{"compound": "CsTi15O6N12", "space_group": "P-31m, No. 162", "method": "r2SCAN meta-GGA", "net moment [μB/atom]": 0.0}
{"compound": "β-NaFeO2-type CdGeN2", "method": "HSE06 hybrid DFT", "net moment [μB/atom]": 0.0}
{"compound": "YTa3O9", "space_group": "P21/m, No. 11", "method": "r²SCANh", "net moment [μB/atom]": 0.0}
{"compound": "Tb6ThSe8", "space_group": "Cmmm, No. 65", "method": "r2SCAN meta-GGA", "remark": "4f moments left out", "net moment [μB/atom]": 0.0}
{"compound": "Ba3Ta3O10", "space_group": "Cmcm, No. 63", "method": "r2SCAN meta-GGA", "net moment [μB/atom]": 0.0}
{"compound": "CaVSiO4", "space_group": "Pnma, No. 62", "method": "r2SCAN meta-GGA", "net moment [μB/atom]": 0.0}
{"compound": "TlCu15ZnBe7Ge8Te32", "space_group": "P1", "method": "HSEsol", "net moment [μB/atom]": 0.0}
{"compound": "Rb2PdH4", "space_group": "P42/mnm", "method": "r2SCAN meta-GGA", "net moment [μB/atom]": 0.0}